Crystal & Case & Theory & Remark & Defect-induced band shift in cation layer 1 with respect to the Fermi level [eV] & Defect-induced band shift in cation layer 2 with respect to the Fermi level [eV] & Defect-induced band shift in cation layer 3 with respect to the Fermi level [eV] & Defect-induced band shift in cation layer 4 with respect to the Fermi level [eV] & Defect-induced band shift in cation layer 5 with respect to the Fermi level [eV] & Defect-induced band shift in cation layer 6 with respect to the Fermi level [eV] \\
\hline
(001)-oriented polar orthorhombic Hf$_{0.5}$Zr$_{0.5}$O$_{2}$ (space group Pca2_1) between short-circuited (110)-oriented tungsten electrodes & 8 cation planes thick, ordered alloy, bcc W strained to fit the film, abrupt single-domain model, polarization counted from cubic fluorite, polarized from bottom to top, with one O moved from the film's outermost layer into the electrode at the bottom interface, one per 79 Å², neutral cell, planes counted from the interface that the polarization points away from & r²SCAN+rVV10 & not checked against measurements & 0.04 & -0.02 & -0.04 & -0.02 & -0.01 & -0.01 \\